We ran r²SCAN on CsH₂ (C2/m, No. 12) and found that its effective mass of electrons is 1.00 mₑ.

We ran r2SCAN+rVV10 on BaLu₂Te₄ (Pnma, No. 62) and found that its effective mass of electrons is 0.39 mₑ.

When scheelite-type RbReO₄ is calculated with r²SCAN, the effective mass of electrons is 3.20 mₑ.

When MnF2 (P42/nmc) is calculated with r2SCAN+U, the effective mass of electrons is 0.50 mₑ.

We ran r²SCAN on Ag₂ScGaS₄ (I-4, No. 82) and found that its effective mass of electrons is 1.10 mₑ.

When C₁₂H₁₂CdN₁₂ (P-1, No. 2) is calculated with r2SCAN+rVV10, the effective mass of electrons is 3.90 mₑ.

We ran r2SCAN+rVV10 on C₂H₅CdN₃O₅S (P-1, No. 2) and found that its effective mass of electrons is 12.00 mₑ.

When RbCaGeBr₅ (C2/c, No. 15) is calculated with r2SCAN+rVV10, the effective mass of electrons is 1.40 mₑ.